First-principles data

Within r²SCAN, monoclinic La2Au2Al intermetallic in C2/m, no. 12 is found to have a mean atoms-in-molecules (AIM) basin volume for La of 24.4 Å^3, a mean atoms-in-molecules (AIM) basin volume for Au of 32.4 Å^3 and a mean atoms-in-molecules (AIM) basin volume for Al of 12.9 Å^3.

Within r²SCAN, tetragonal CaRh4P2 (calcium rhodium phosphide) in P42/mnm, no. 136 is found to have a mean atoms-in-molecules (AIM) basin volume for Ca of 12.1 Å^3, a mean atoms-in-molecules (AIM) basin volume for Rh of 15.9 Å^3 and a mean atoms-in-molecules (AIM) basin volume for P of 14.7 Å^3.

Within r2SCAN+rVV10, monoclinic CH3NH3InI3 in Pm, no. 6 is found to have a mean atoms-in-molecules (AIM) basin volume for N of 13.2 Å^3, a mean atoms-in-molecules (AIM) basin volume for H of 5.3 Å^3, a mean atoms-in-molecules (AIM) basin volume for In of 21.8 Å^3, a mean atoms-in-molecules (AIM) basin volume for C of 10.3 Å^3 and a mean atoms-in-molecules (AIM) basin volume for I of 49.4 Å^3.

Within r²SCAN, cubic MgTiCo2 intermetallic in Fm-3m, no. 225 is found to have a mean atoms-in-molecules (AIM) basin volume for Mg of 4.9 Å^3, a mean atoms-in-molecules (AIM) basin volume for Ti of 10.4 Å^3 and a mean atoms-in-molecules (AIM) basin volume for Co of 18.7 Å^3.

rhombohedral La3YRh8 intermetallic in R3m, no. 160 was studied in r²SCAN, where its mean atoms-in-molecules (AIM) basin volume for La equals 19.5 Å^3, its mean atoms-in-molecules (AIM) basin volume for Y equals 14.7 Å^3 and its mean atoms-in-molecules (AIM) basin volume for Rh equals 18.5 Å^3.

hexagonal La2SiTe in P63/mmc, no. 194 was studied in r2SCAN+rVV10, where its mean atoms-in-molecules (AIM) basin volume for La equals 24.5 Å^3, its mean atoms-in-molecules (AIM) basin volume for Si equals 38.0 Å^3 and its mean atoms-in-molecules (AIM) basin volume for Te equals 44.7 Å^3.

Within r²SCAN, cubic LiBa2CuH6 (lithium barium copper hydride) in Fm-3m, no. 225 is found to have a mean atoms-in-molecules (AIM) basin volume for Li of 3.6 Å^3, a mean atoms-in-molecules (AIM) basin volume for Ba of 24.9 Å^3, a mean atoms-in-molecules (AIM) basin volume for Cu of 12.8 Å^3 and a mean atoms-in-molecules (AIM) basin volume for H of 9.7 Å^3.

monoclinic FeNiSb4 (iron nickel antimonide) in P2/m, no. 10 was studied in r²SCAN, where its mean atoms-in-molecules (AIM) basin volume for Fe equals 13.2 Å^3, its mean atoms-in-molecules (AIM) basin volume for Ni equals 13.8 Å^3 and its mean atoms-in-molecules (AIM) basin volume for Sb equals 24.4 Å^3.

Within r²SCAN, triclinic Pt5Cu3 intermetallic in P1, no. 1 is found to have a mean atoms-in-molecules (AIM) basin volume for Pt of 16.2 Å^3 and a mean atoms-in-molecules (AIM) basin volume for Cu of 10.4 Å^3.

Within r²SCAN, orthorhombic Sc6Ni5Ga intermetallic in Cmmm, no. 65 is found to have a mean atoms-in-molecules (AIM) basin volume for Sc of 11.0 Å^3, a mean atoms-in-molecules (AIM) basin volume for Ni of 21.0 Å^3 and a mean atoms-in-molecules (AIM) basin volume for Ga of 22.6 Å^3.

Within r2SCAN+rVV10, monoclinic Ba6IrO2 (barium iridium oxide) in C2/m, no. 12 is found to have a mean atoms-in-molecules (AIM) basin volume for Ba of 50.2 Å^3, a mean atoms-in-molecules (AIM) basin volume for Ir of 44.9 Å^3 and a mean atoms-in-molecules (AIM) basin volume for O of 21.1 Å^3.

Within r2SCAN+rVV10, rhombohedral BiSn2S4 (bismuth tin sulfide) in R-3m, no. 166 is found to have a mean atoms-in-molecules (AIM) basin volume for Bi of 21.9 Å^3, a mean atoms-in-molecules (AIM) basin volume for Sn of 20.7 Å^3 and a mean atoms-in-molecules (AIM) basin volume for S of 27.3 Å^3.

Within r²SCAN, half-Heusler HfIrAs in F-43m is found to have a mean atoms-in-molecules (AIM) basin volume for Hf of 13.7 Å^3, a mean atoms-in-molecules (AIM) basin volume for Ir of 22.7 Å^3 and a mean atoms-in-molecules (AIM) basin volume for As of 20.2 Å^3.

Within r²SCAN, tetragonal RhPd15Cu4 intermetallic in P4/mmm, no. 123 is found to have a mean atoms-in-molecules (AIM) basin volume for Rh of 14.7 Å^3, a mean atoms-in-molecules (AIM) basin volume for Pd of 15.1 Å^3 and a mean atoms-in-molecules (AIM) basin volume for Cu of 11.2 Å^3.

tetragonal Pd6PtAg intermetallic in P4/mmm, no. 123 was studied in r²SCAN, where its mean atoms-in-molecules (AIM) basin volume for Pd equals 15.0 Å^3, its mean atoms-in-molecules (AIM) basin volume for Pt equals 16.9 Å^3 and its mean atoms-in-molecules (AIM) basin volume for Ag equals 14.9 Å^3.

Ba3Ni4As4 in Pmmm was studied in r²SCAN, where its mean atoms-in-molecules (AIM) basin volume for Ba equals 24.7 Å^3, its mean atoms-in-molecules (AIM) basin volume for Ni equals 16.7 Å^3 and its mean atoms-in-molecules (AIM) basin volume for As equals 24.0 Å^3.

monoclinic BrF4·2HF in Pc, no. 7 was studied in r2SCAN+rVV10, where its mean atoms-in-molecules (AIM) basin volume for H equals 0.9 Å^3, its mean atoms-in-molecules (AIM) basin volume for Br equals 14.2 Å^3 and its mean atoms-in-molecules (AIM) basin volume for F equals 15.7 Å^3.

Pd7Bi2 in P42/mnm was studied in r²SCAN, where its mean atoms-in-molecules (AIM) basin volume for Pd equals 16.5 Å^3 and its mean atoms-in-molecules (AIM) basin volume for Bi equals 18.8 Å^3.

Within r2SCAN+rVV10, tetragonal PbCs2Br2Cl4 in I4/mmm, no. 139 is found to have a mean atoms-in-molecules (AIM) basin volume for Cs of 37.0 Å^3, a mean atoms-in-molecules (AIM) basin volume for Pb of 16.9 Å^3, a mean atoms-in-molecules (AIM) basin volume for Br of 36.5 Å^3 and a mean atoms-in-molecules (AIM) basin volume for Cl of 32.2 Å^3.

La2Pd2Se in R-3m was studied in r2SCAN+rVV10, where its mean atoms-in-molecules (AIM) basin volume for La equals 22.5 Å^3, its mean atoms-in-molecules (AIM) basin volume for Pd equals 24.2 Å^3 and its mean atoms-in-molecules (AIM) basin volume for Se equals 35.3 Å^3.

hexagonal Ir2Zn3Sn2 intermetallic in P63/mmc, no. 194 was studied in r²SCAN, where its mean atoms-in-molecules (AIM) basin volume for Ir equals 22.7 Å^3, its mean atoms-in-molecules (AIM) basin volume for Zn equals 13.0 Å^3 and its mean atoms-in-molecules (AIM) basin volume for Sn equals 19.6 Å^3.

monoclinic ZnSeBr in P2/m, no. 10 was studied in r2SCAN+rVV10, where its mean atoms-in-molecules (AIM) basin volume for Zn equals 13.7 Å^3, its mean atoms-in-molecules (AIM) basin volume for Se equals 29.8 Å^3 and its mean atoms-in-molecules (AIM) basin volume for Br equals 34.7 Å^3.

Within r²SCAN, cubic Rh2NiSi (rhodium nickel silicide) in Fm-3m, no. 225 is found to have a mean atoms-in-molecules (AIM) basin volume for Rh of 14.9 Å^3, a mean atoms-in-molecules (AIM) basin volume for Ni of 9.6 Å^3 and a mean atoms-in-molecules (AIM) basin volume for Si of 10.3 Å^3.

trigonal CrLaTeO6 in P-31c, no. 163 was studied in r2SCAN+U, where its mean atoms-in-molecules (AIM) basin volume for La equals 19.2 Å^3, its mean atoms-in-molecules (AIM) basin volume for Cr equals 7.7 Å^3, its mean atoms-in-molecules (AIM) basin volume for Te equals 8.5 Å^3 and its mean atoms-in-molecules (AIM) basin volume for O equals 14.2 Å^3.

rhombohedral Li8Zn2Ge3 (lithium zinc germanide) in R-3c, no. 167 was studied in r²SCAN, where its mean atoms-in-molecules (AIM) basin volume for Li equals 3.8 Å^3, its mean atoms-in-molecules (AIM) basin volume for Zn equals 22.6 Å^3 and its mean atoms-in-molecules (AIM) basin volume for Ge equals 40.3 Å^3.

Within r2SCAN+rVV10, AlSbTe3 in P21/m is found to have a mean atoms-in-molecules (AIM) basin volume for Al of 8.6 Å^3, a mean atoms-in-molecules (AIM) basin volume for Sb of 27.8 Å^3 and a mean atoms-in-molecules (AIM) basin volume for Te of 46.8 Å^3.

Within r²SCAN, orthorhombic BiCoSe (bismuth cobalt selenide) in Pmn21, no. 31 is found to have a mean atoms-in-molecules (AIM) basin volume for Bi of 24.6 Å^3, a mean atoms-in-molecules (AIM) basin volume for Co of 12.4 Å^3 and a mean atoms-in-molecules (AIM) basin volume for Se of 22.9 Å^3.

Within r2SCAN+rVV10, (H3O)2SnF6·2H2O in P21/c is found to have a mean atoms-in-molecules (AIM) basin volume for Sn of 9.3 Å^3, a mean atoms-in-molecules (AIM) basin volume for O of 19.3 Å^3, a mean atoms-in-molecules (AIM) basin volume for H of 1.5 Å^3 and a mean atoms-in-molecules (AIM) basin volume for F of 16.2 Å^3.

tetragonal Pd15InBi4 intermetallic in P4/mmm, no. 123 was studied in r²SCAN, where its mean atoms-in-molecules (AIM) basin volume for Pd equals 16.6 Å^3, its mean atoms-in-molecules (AIM) basin volume for In equals 15.0 Å^3 and its mean atoms-in-molecules (AIM) basin volume for Bi equals 18.7 Å^3.

Within r2SCAN+rVV10, monoclinic Ba6AgO2 (barium silver oxide) in C2/c, no. 15 is found to have a mean atoms-in-molecules (AIM) basin volume for Ba of 50.3 Å^3, a mean atoms-in-molecules (AIM) basin volume for Ag of 60.2 Å^3 and a mean atoms-in-molecules (AIM) basin volume for O of 20.1 Å^3.

tetragonal YTiAu4 intermetallic in P4/mmm, no. 123 was studied in r²SCAN, where its mean atoms-in-molecules (AIM) basin volume for Y equals 13.8 Å^3, its mean atoms-in-molecules (AIM) basin volume for Ti equals 10.7 Å^3 and its mean atoms-in-molecules (AIM) basin volume for Au equals 22.1 Å^3.

Within r²SCAN, rhombohedral Dy2O3 (dysprosium oxide) in R-3c, no. 167 is found to have a mean atoms-in-molecules (AIM) basin volume for Dy of 13.9 Å^3 and a mean atoms-in-molecules (AIM) basin volume for O of 14.9 Å^3.